First-principles data

Compound  Symmetry  Case  Functional  Remark  Result
trigonal TiTa₂AlC₂  P3m1  -  DFT (PBEsol)  -  mean atomic volume 12.8 Å³ per atom
monoclinic V₂W₃C₂N₃  Pm  (001) biaxial strain, ε = -3%  DFT-LDA  -  longest W bond length in the first coordination shell 2.135 Å; (001) out-of-plane strain 1.825 %
orthorhombic SrPtZn  Ima2  (001) biaxial strain, ε∥ = +1.6%, ε⊥ = 0  DFT (PBE)  -  mean nearest-neighbour distance 2.779 Å; min. Zn–1NN distance 2.585 Å; longest Zn bond length in the first coordination shell 2.849 Å
MgW  Cmmm  -2% biaxial strain in the (010) plane  PET-OMat-S (machine-learned potential)  -  frequency of the lowest Γ-point optical mode (negative values denote imaginary frequencies) 102.2 cm^-1
rhombohedral AgBiSe₂  -  -  HSE06 hybrid DFT  -  theoretical direct gap Eg,dir 1.355 eV
Si4CSn3  Pm  +1.6% uniaxial strain along [100]  r2SCAN meta-GGA  -  longest Si bond length in the first coordination shell 2.715 Å; mean transverse normal strain -0.466 %
orthorhombic Sc₂NbVAl₄Sb₄  C222  (010) biaxial strain, ε = +1.6%  DFT (PBEsol)  -  a-axis length 9.260 Å; cell parameter along the b axis 9.327 Å; cell length c 5.406 Å; density 5.895 g cm⁻³; mean nearest-neighbour distance 2.774 Å; min. Al–1NN distance 2.766 Å
hexagonal W₂MoC₃  P6̄m2  +2% strain applied along the [112̄0] axis  r2SCAN meta-GGA  -  density of states within about 0.2 eV of the Fermi energy 0.167 states/eV per atom; strain energy Es 7.647 meV atom⁻¹; σ_uniaxial (tensile > 0) 11.58 GPa
β-Si₃N₄  -  (0001) biaxial strain, ε = -1.2%  MACE-MPA-0 (machine-learned potential)  -  strain energy Es 5.119 meV atom⁻¹; ⟨σ∥⟩ (tension positive) -6.529 GPa
rhombohedral YLuAl₂O₆  R3  -  r2SCAN meta-GGA  doubtful  directionally averaged hole effective mass (harmonic mean) 1.763 m_e
MoW3S2Se6  -  sheet, +1.5% biaxial strain in its plane  HSE06@PBE  -  theoretical bandgap energy 1.86 eV
rhombohedral ordered Ta₀.₅Nb₀.₅C  R3̄m  +0.75% strain applied along the [0001] axis  DFT (PBEsol)  -  theoretical bandgap energy 0.00 eV